Simulation summary

Formula  Space group  Functional  Enthalpy of formation [eV/atom]
Ca2Ag  P-62m  PET-OMAD-S (machine-learned potential)  -0.21
BaCa2Ag2Ga2  R-3m  PET-OMat-S (machine-learned potential)  -0.33